DFT results

Task: estimate the RPBE//r2SCAN+rVV10 result for the reaction Ga(C2H5)3(g) + H* → Ga(C2H5)2* + C2H6(g) (exchange with a surface group; the molecule's C atom bonds to the surface group's H atom, and the rest of the molecule stays on the surface) at a surface P atom on H-covered GaP(001), 2×2 reconstructed (one H adsorbed on each dimer, 1.18 nm² slab cell) (remark: not checked against measurements).
Answer: barrier height referenced to the adsorbed state 0.67 eV, saddle-point energy relative to the separated reactants 0.95 eV and E_a,rev (from adsorbed products) 1.24 eV

Task: estimate the HISS result for a C vacancy with added H near the interface of nitrided SiO2 on the polar faces of 4H-SiC (interface 1 of nitrided SiO2 on Si-face 4H-SiC (0001), 3.8 Å into the 4H-SiC) (remark: one site in one model; the same calculation in HSE06 missed its lab check).
Answer: E(+3/+1) − E_V in terms of the 4H-SiC valence band edge 1.04 eV and E(+1/0) − E_V in terms of the 4H-SiC valence band edge 2.20 eV

Task: estimate the r2SCAN molecular dynamics result for one impact of a neutral 75 eV Ar atom on Si(100)-(2×1), with one F on each dimer atom (incident along the normal, aimed at a point 0.1 Å from the middle of the widest gap between the top atoms, on a line that passes 1.89 Å from Si 1.2 Å below the top and 0.15 Å from Si 2.5 Å below the top, slab at 0 K, depths below the host's highest atom, negative above it) (remark: one trajectory, not a mean).
Answer: E_kin of the projectile at 21.3 fs 65.94 eV, E_kin of the projectile at 25.1 fs 47.67 eV, E_kin of the projectile at 26.9 fs 25.35 eV, E_kin of the projectile at 87.1 fs 0.65 eV, E_kin of the projectile at 211.9 fs 0.22 eV and E_kin of the projectile at 336.9 fs 0.03 eV

Q: What does LAK on r2SCAN geometries give for an O atom (bonded to 2 In and 2 Zn; to 2 In and 1 Zn without the defect; 2.67 Å from the defect) at an O vacancy holding one H (charge -1; as H on metal; the missing O was bonded to 1 Ga and 3 Zn; nearest metals Zn at 1.6 Å, Zn at 1.8 Å, Ga at 1.9 Å, Zn at 2.0 Å and In at 3.4 Å) in InGaZnO4 in the amorphous state (remark: such values missed their lab check; a learned potential made the glass; metals trap two of the electrons, and in HSE06 such forms are almost never as stable as charge +1)?
A: The ¹⁷O C_Q is -3.27 MHz.

Q: What does DFT-r2SCAN give for interstitial H neighboring a substitutional S dopant in cubic carbon in Fd-3m (global-minimum configuration found for each charge state) (remark: one charge would lose its carrier to a band)?
A: The trap level E_t − E_v (1-/0) is 4.58 eV, the pressure coefficient of the energy separation from the VBM up to the (0/-1) level is 6 meV/GPa and the pressure coefficient of the depth of the (0/-1) charge transition level below the conduction band edge is -1 meV/GPa.

Task: estimate the dielectric-dependent range-separated hybrid r2SCAN result for free-standing 2H-MoSe2 monolayer with an adsorbed I atom.
Answer: thermodynamically stable charge state with the Fermi level at mid-gap 0.00 e, most positive stable charge state 1 e and stable charge state, min. -1 e

Task: estimate the PBEsol on r2SCAN geometries result for the recoil ejection of Hf from the surface of bare m-HfO2(-111) surface (θ = 25° from the outward normal, φ random over open azimuths, Hf with 6 Hf-O surface bonds sitting 0.91 Å beneath the highest atom, 1.31 nm² cell, T = 0 K) (remark: not checked against measurements).
Answer: unrelaxed removal energy of neutral Hf (all atoms fixed) 24.70 eV

Q: What does RPBE//rev-vdW-DF2 give for CH on the Si-terminated tetragonal WSi2(112) surface at an initial Cl coverage of 4.8 atoms/nm² (surface cell area 1.24 nm²) (remark: the same calculation in rev-vdW-DF2 missed its lab check on clean surfaces)?
A: The energy of formation from CH4(g) and H2(g) is 1.35 eV.

Task: estimate the DD-PBE0 on HSE06 geometries result for interstitial F neighboring As incorporated on the N sublattice in gallium nitride (charge 0, spin 1/2, about Cs symmetry, nucleus: Ga with 4 N at 1.97 to 2.01 Å and 1 F at 2.04 Å, 3.79 Å from the atom with the most spin, mean of 2 alike) (remark: this charge is never the stable one; the isotropic part lacks core polarization).
Answer: Fermi contact term for ⁶⁹Ga -12.6 MHz and anisotropic part (A∥ − a_iso)/2 of the ⁶⁹Ga hyperfine interaction 0.47 MHz

Task: estimate the HSE06 on r2SCAN geometries result for an O atom (bonded to 1 In and 2 Ga; 3.26 Å from the defect) at interstitial H (charge -1; as a hydroxyl; nearest metals Ga at 2.4 Å, In at 2.6 Å, Ga at 2.7 Å, Ga at 2.9 Å and Ga at 2.9 Å) in a-In-Ga-O (cation ratio In:Ga = 1:5) (remark: such values missed their lab check; a learned potential made the glass; metals trap two of the electrons, and in HSE06 such forms are almost never as stable as charge +1).
Answer: ¹⁷O C_Q 6.49 MHz

Task: estimate the r2SCAN+rVV10//rev-vdW-DF2 result for the reaction Al(CH3)2* + Ti(CH3)Cl3* → Al(CH3)2Cl* + Ti(CH3)Cl2* on the Al-terminated Al3Ti(110) surface (remark: this method puts whole depositions too far uphill; an adsorbate has partly split; may include the slab's own magnetism).
Answer: reaction energy with each species adsorbed separately 0.40 eV

Q: What does r2SCAN-D4/SMD//B3LYP-D4 give for the Si–N bond-breaking reaction with two HF in aqueous etching of SiCN, modeled by the Si(CH3)(OH)2-NHSiH3 cluster (explicit solvation by 3 extra waters, 1 molar etchant in preassociated form, associative channel) (remark: this method missed its lab check; the change with temperature is unreliable; ωB97M-V's Si-N barriers are far below those from measured etch rates)?
A: The per-bond log10 TST rate (rate in s⁻¹) for 1 M preassociated etchant at T = 80 °C is 5.7.

Task: estimate the HSE06 on r2SCAN geometries result for (111) cleavage of cubic boron nitride in F-43m (cleaved along a stepped path, lateral cell parameters 5.11 Å, 5.11 Å and 60°) (remark: not checked against measurements; may depend on the slab's thickness; the slab has begun to turn into another phase).
Answer: ideal work of separation to form two relaxed surfaces in the most favorable configuration found with r2SCAN 8.79 J/m^2

Q: What does PBEsol on HSE06 geometries give for Sb incorporated on the Hf sublattice in hafnon (hafnium silicate) (charge 0, spin 1/2, about D2d symmetry, nucleus: Hf with 8 O at 2.11 to 2.27 Å, 3.63 Å from the atom with the most spin, mean of 4 alike) (remark: this charge is never the stable one; the isotropic part lacks core polarization)?
A: The A_iso(¹⁷⁷Hf) is -2.28 MHz and the dipolar ¹⁷⁷Hf hyperfine coupling constant T (A∥ = a_iso + 2T) is -0.08 MHz.

Task: estimate the DFT-r2SCAN result for an O atom (bonded to 1 In and 2 Ga; 3.33 Å from the defect) at an O vacancy holding one H (charge +1; as H on metal; the missing O was bonded to 1 In and 2 Ga; nearest metals Ga at 1.9 Å, In at 2.3 Å, Ga at 2.5 Å, Ga at 2.8 Å and Ga at 3.5 Å) in a-In-Ga-O (cation ratio In:Ga = 1:2) (remark: such values missed their lab check; a learned potential made the glass; the sign means little, as η is near 1).
Answer: ¹⁷O C_Q 2.04 MHz and EFG tensor asymmetry 1

Task: estimate the DFT-r2SCAN result for an O atom (bonded to 4 Zn; 2.84 Å from the defect) at an O vacancy with one H 3.2 Å away (charge -1; as H on metal; the missing O was bonded to 4 Zn; the metals nearest to the vacant site are Zn at 1.5 Å, Zn at 1.6 Å, Zn at 2.0 Å, Zn at 2.7 Å and Zn at 3.2 Å) in amorphous In-Zn oxide (In:Zn = 1:3) (remark: such values missed their lab check; a learned potential made the glass; it may ionize in a larger cell; metals trap two of the electrons, and in HSE06 such forms are almost never as stable as charge +1; the sign means little, as η is near 1).
Answer: ¹⁷O C_Q -2.10 MHz and EFG tensor asymmetry 0.95